Computed values

Si diffusion along the (10-13)[1-210] symmetric tilt grain boundary in hcp Ru was studied in r2SCAN meta-GGA (remark: this method missed its lab check), where its segregation energy from its most stable site in bulk Ru (negative if bound) equals -0.70 eV.